Calculations on substitutional W on the Hf site (W_Hf) (site 1 of 2) in calcium hafnium sulfide CaHf4S8 (#166) (1 in every 8 substituted) with PET-OMat-S (machine-learned potential) yield a substitution energy of 3.61 eV.